formula & space group & case & theory & remark & result \\
\hline
clean TiO2 anatase (101) & - & ordered monolayer of the phosphonic acid C11H23O3P (R-PO(OH)2 → RPO3H* + H*, R = undec-10-enyl, H* on a surface anion) & optB88-vdW on rev-vdW-DF2 geometries & this kind of calculation missed its lab check; at one density or more, protons moved, so the layer isn't quite the equation's product & packing density with the lowest energy per molecule among 2.58, 3.45 and 5.17 2.58 molecules/nm² \\
rutile GeO2 & P4_2/mnm & vanadium atom occupying a germanium lattice site & r²SCAN with HSE06 band edges & less sure for a partly filled d or f shell; the host's gap may be too narrow; this method missed its lab check & (0/+1) donor level above the valence band 1.34 eV; (0/+1) donor level below the conduction band 2.42 eV; (−1/0) acceptor level above the valence band 3.17 eV; (−1/0) acceptor level below the conduction band 0.58 eV \\
a-In–Ga–Zn–O with cation ratio In:Ga:Zn = 4:2:3 & - & Ga atom (bonded to 4 O; to 5 O without the defect; 3.14 Å from the defect) at interstitial H (charge -1; as H on metal; nearest metals Zn at 1.6 Å, In at 2.0 Å, Zn at 2.7 Å, Zn at 2.8 Å and Zn at 3.1 Å) & HSE06 on r²SCAN geometries & such values missed their lab check; a learned potential made the glass; usually not the lowest form at this charge; includes a lasting rearrangement of the glass & C_Q(⁷¹Ga) 21.5 MHz \\
single tungsten atom on the (110) face of rhodium & - & - & r²SCAN+rVV10 & this method missed its lab check on metal adatoms; the adatom is metastable, as it's lower once it enters or rearranges the surface; the slab's magnetism may be an artefact & adatom adsorption energy, E_ads = E(slab+atom) − E(slab) − E(atom) -7.265 eV \\
cassiterite (O2Sn) & - & gallium–gallium defect pair (GaSn–GaSn), charge -1, spin 1/2, about Cs symmetry, nucleus: Sn with 6 O at 2.06 to 2.08 Å, 4.68 Å from the atom with the most spin & DD-PBE0 on HSE06 geometries & the isotropic part lacks core polarization & Fermi contact term of the ¹¹⁹Sn hyperfine interaction 18.2 MHz; A_dip(¹¹⁹Sn) (A∥ = A_iso + 2A_dip) 0.51 MHz \\
bare Mo(110) surface & - & ordered monolayer of the thiol C7H8S (R-SH → RS* + ½ H2, R = benzyl), 4.77 molecules per square nanometre, with 2 in the computational cell & rev-vdW-DF2 & - & mean number of adsorbate–substrate bonds 3 per molecule; mean bond length between adsorbate S and surface Mo 2.47 angstrom \\
aqueous Si-N bond-breaking etch reaction between two HF molecules and the Si(NH2)F2-NHSiH3 cluster model of SiN_x & - & associative reaction path, 1 M etchant as a preformed complex, 3 added explicit waters & ωB97M-V/SMD//B3LYP-D4 & this method missed its lab check & ΔE_elec of the adduct intermediate Int3 vs. separated reactants -205.4 kJ/mol; product complex (PC) electronic energy relative to infinitely separated reactants -206.9 kJ/mol \\
hydroxylated wurtzite ZnO (10-10) with terminal OH, bridging OH and H2O densities of 3.0, 3.0 and 3.0 nm⁻² respectively & - & reaction O-H* + Ti(OiPr)4 → O-Ti(OiPr)3* + iPrOH (first ligand exchange), 1.34 nm² surface cell & r²SCAN+rVV10 & this method missed its lab check on barriers; crowded by its periodic images & barrier height referenced to the adsorbed state 0.23 eV; apparent activation energy (TS relative to the separated reactants) -1.41 eV \\
SiC & P63mc & O on Si's site at the quadruple Shockley stacking fault (4,4) on (0001), 4H polytype, Zhdanov numbers counted towards the Si face, charge 0, relative to its hexagonal site in the bulk & PBEsol on rescaled r²SCAN geometries (VASP) & not checked against measurements & segregation energy E_seg (negative if favourable) in locally hexagonal stacking, 0.9 Å from the fault centre on the anion-face side -0.010 eV; E_seg (cubic stacking, 1.6 Å from the fault midplane toward the cation face) -0.011 eV \\
OH/H2O-terminated AlN(0001) (3:1, one adsorbate on each top Al atom) & - & surface O atom (bonded to H and Al, and to Al of the adsorbate; level with the adsorbate-free surface's top heavy atom; one of 3 alike) beside intact adsorbed AlCl3, surface coverage 1.00 nm⁻² & r²SCAN+rVV10 & the slab has an unscreened polarization field; the surface is metastable, as it has a lower form; a bond of the surface opens & O-H bond distance 0.97 angstrom; O-Al bond distance 1.77 angstrom; surface–adsorbate O–Al bond length 1.96 angstrom \\
gas-phase reaction Ru(dmbd)(CO)2 + Si(NH2)4 → RuH(NHSi(NH2)3)(dmbd)(CO)2 & - & second reactant: a molecular model of an amino group; surface modeled: silicon nitride; dmbd: 2,3-dimethylbutadiene & ωB97X-D3(BJ) & the new group bends back onto the metal, which a surface may not allow & ZPE correction to ΔH_rxn 3.1 kJ/mol \\
Si_C near the SiO2/4H-SiC polar-face interfaces (model 3) & - & site bound to 4 Si in 4H-SiC, 0.7 Å from interface 1, where its (0001) silicon face meets SiO2 & TASK & one site in one model; one charge is only metastable; the same calculation in HSE06 missed its lab check & thermodynamic transition level ε(+2/+1) relative to the 4H-SiC valence band maximum -0.68 eV; thermodynamic transition level ε(+2/0) relative to the 4H-SiC valence band maximum -0.42 eV; thermodynamic transition level ε(+1/0) relative to the 4H-SiC valence band maximum -0.16 eV \\
a shorted capacitor of polar (Pca21) Hf0.5Zr0.5O2 (001) between W(110) electrodes & - & 10 cation planes thick, ordered alloy, bcc W strained to fit the film, abrupt single-domain model, polarization counted from cubic fluorite & TASK on r²SCAN+rVV10 geometries & not checked against measurements & out-of-plane electric field E_z inside the film (negative if antiparallel to P) 2.3 MV/cm \\
P at the Mo(110)/N-terminated wurtzite AlN(000-1) coincidence interface & - & 0.84 nm² of interface per solute atom, surface cell ratio 6:5, relative rotation 19.5°, residual AlN strain 1.4% / -0.6% & DFT (PBEsol) & not checked against measurements; an idealized interface, with no sites tried inside the AlN & segregation energy at the most stable site, relative to a substitutional site in bulk Mo (negative = favorable segregation) -1.35 eV \\
interstitial H near the interface of orthorhombic Hf0.5Zr0.5O2(100) on amorphous Al2O3 & - & 5.4 Å into the amorphous Al2O3 from interface 2, bonded to 1 O at charge +1, bonded to 2 Al at charge -1 & hybrid DFT (HSE06) & one site in one model; its depth differs with its charge; this method missed its lab check; includes rebonding & offset ΔQ of the potential energy minima in the configuration coordinate diagram, +1/-1 12.7 amu^½ Å \\
reaction CoH(PF3)4(g) + 4 SiH3Cl(g) → CoSi2(s) + 4 PF3(g) + 2 SiCl2(g) + 13/2 H2(g) & - & - & ωB97M-V with measured sublimation enthalpies and rev-vdW-DF2's formation energy of the solid & this method missed its lab check & change in enthalpy on reaction, ΔH, at 298 K 1.84 eV \\
tetragonal (P42/nmc) ZrO2 with Sc on 12.5% of the cation sites and compensating vacancies on 3.12% of the O sites & - & clamped to the polar phase's (111) plane at +2% biaxial strain, in its own lowest orientation, one quasi-random Zr28Sc4O62 cell & HSE06 on r²SCAN+rVV10 geometries & not checked against measurements; the tetragonal cell is distorted, and is tetragonal only on average & calculated band gap (counting any defect levels) 5.55 eV \\
a-In–Ga–Zn–O with cation ratio In:Ga:Zn = 1:3:2 & - & O atom (bonded to 2 Ga and 1 Zn at 1.85 to 1.96 Å), defect-free, melt-quenched sample 6 & r²SCAN with semicore states & such values missed their lab check; a learned potential made the glass; the sign means little, as η is near 1 & ¹⁷O quadrupole coupling constant (C_Q) -4.39 MHz \\
hexagonal GaN & - & aluminum–zinc defect pair (AlGa–ZnGa), charge 0, spin 1/2, about C1 symmetry, nucleus: Ga with 4 N at 1.93 to 1.96 Å, 1.95 Å from the atom with the most spin, the highest in isotropic coupling's size of 3 such & hybrid DFT (HSE06) & - & C_Q(⁶⁹Ga) 13.3 MHz; asymmetry parameter η 0.39; net unpaired spin inside the atomic Voronoi polyhedron -0.006 electrons; l = 0 projected spin population in the atom's PAW sphere -0.005 electrons; spin-up minus spin-down p occupation in the atom's PAW sphere -0.008 electrons; d-orbital spin population in the atom's PAW sphere 0.008 electrons \\
hydroxyl-covered (0001) face of alpha-Al2O3 with 15.3 bridged OH groups/nm² & - & band of the antisymmetric Mo-F stretch of F bonded to Mo (mixed with the bend of OH bonded to two Al; the higher in wavenumber of 2 such; 2 modes per cell) at the reacting site after the step O-H* + MoF6 → O-MoF5* + HF, cell area 1.4 nm² & rev-vdW-DF2 & the product may have lower forms & mean length of the bonds involved in the stretch 1.891 angstrom \\
IrSi & Pnma & P trapped at a vacancy of Si, P next to 6 Ir and 2 Si, including the vacancy's formation, P taken from P2 gas, removed Si referred to the pure element & r²SCAN+rVV10 on rescaled r²SCAN geometries & not checked against measurements & heat of solution without zero-point correction -0.82 eV; energy of solution corrected for zero-point vibrations using r2SCAN frequencies -0.78 eV \\
vitreous InGaZnO4 & - & one N2 molecule, at one cell's bottleneck, in a ring of 4 Ga, 1 In, 1 Zn and 6 O atoms, centred 1.24 Å from the nearest atom of the undisturbed glass, closest contact N to O 2.04 Å & rev-vdW-DF2 on r²SCAN+rVV10 geometries & not checked against measurements; a learned potential made the glass; bonds of the glass change; a lower path may be missing & permeation activation energy E_P (maximum along the most favorable pathway through the glass, measured from the free gas) 4.34 eV; diffusion barrier (highest point on the lowest-barrier path through the glass, relative to the lowest-energy site) 2.56 eV \\
diamond (C) & - & substitutional palladium (PdC), charge +1, spin 1/2, about C3v symmetry, nucleus: C with 3 C at 1.49 Å and 1 Pd at 1.86 Å, with the most spin & PBEsol on HSE06 geometries & - & A_iso(¹³C) 37.7 MHz; b(¹³C) (where A∥ = a + 2b) 47.7 MHz; net unpaired spin inside the atomic Voronoi polyhedron 0.374 electrons \\
isolated B adatom on the clean, W-terminated WC(0001) surface & - & - & RPBE & not checked against measurements & adatom adsorption energy, E_ads = E(slab+atom) − E(slab) − E(atom) -4.869 eV \\
quartz (O2Si) & P3_221 & gallium–lithium defect pair (Ga_Si–Li_i), charge -1, spin 1/2, about C1 symmetry, nucleus: Si with 4 O at 1.58 to 1.64 Å, 3.39 Å from the atom with the most spin & r²SCAN on HSE06 geometries & this charge is never the stable one & net unpaired spin inside the atomic Voronoi polyhedron 0.003 electrons \\
C2SiTi3 & P6_3/mmc & manganese atom occupying a silicon lattice site (MnSi) & PBEsol on r²SCAN geometries & not checked against measurements & solution energy of Mn relative to bulk Mn and bulk Si 2.01 eV \\
rhombohedral AlLaO3 & R-3c & chromium atom occupying an aluminum lattice site (CrAl), μ_tot(q = +2) = 1 μB, μ_tot(q = +1) = 2 μB & DFT (r2SCAN) & such values missed their lab check & full width at half maximum of the emission band at 0 K for electron capture at charge +2 0.50 eV \\
ordered In0.5Al0.5P & P-4m2 & nickel atom occupying an aluminum lattice site (NiAl) & DD-RSH-CAM & this method missed its lab check & most positive stable charge state 0.00 e; lowest stable defect charge state -1 e \\
bixbyite O3Y2 & - & calcium–fluorine defect pair (CaY–FO), lowest-energy structure taken separately for each charge & hybrid DFT (HSE06) & the supercell may bias an open shell's anisotropy; not checked against measurements & E_f(strained) − E_f(unstrained) for q = -1 at E_F = E_VBM, hydrostatic ΔV/V_0 = -1.5% 74 meV; E_f(strained) − E_f(unstrained) for q = -1 at E_F = E_VBM, hydrostatic ΔV/V_0 = +1.5% -77 meV; change in defect formation energy at -2% biaxial strain in the (001) plane, most favorable orientation, charge state -1, Fermi level at the VBM 44 meV; change in defect formation energy at +2% biaxial strain in the (001) plane, most favorable orientation, charge state -1, Fermi level at the VBM -178 meV; ΔE_form (-1% strain, uniaxial stress ∥ [110], q = -1, E_F at VBM, most stable orientation) 2 meV; ΔE_form (+1% strain, uniaxial stress ∥ [110], q = -1, E_F at VBM, most stable orientation) -41 meV \\
Cu & Fm-3m & (100) cleavage through a layer of substitutional Si on Cu sites, Si coverage 3.92 atoms nm⁻² or 1 per 4 primitive 1×1 cells, no net cell charge, cleavage through a 1.79 Å interlayer gap, Si on the relaxed free surface after separation & DFT (r2SCAN) & - & partial charge on silicon from Bader analysis -0.02 e; nearest Si–Cu separation 2.475 angstrom; vertical position of Si with respect to the outermost host atom (positive outward) -0.06 angstrom \\
HfZrO4 & Pc & Al on Zr's site next to interstitial H, polar orthorhombic phase, Hf and Zr in alternate (001) planes, charge -1, spin 1/2, about C1 symmetry, nucleus: Hf with 7 O at 2.06 to 2.24 Å, 3.45 Å from the atom with the most spin & DD-PBE0 on HSE06 geometries & this charge is never the stable one & net unpaired spin inside the atomic Voronoi polyhedron 0.015 electrons \\
one excess Zr atom in hydrogenated a-SiCN at 39 at.% H & - & lowest-energy site per supercell, averaged over supercells & PBEsol on r²SCAN geometries & not checked against measurements; the glass is a bond-switching model; inside a band & (+2/+3) triple donor level above the valence band -0.61 eV \\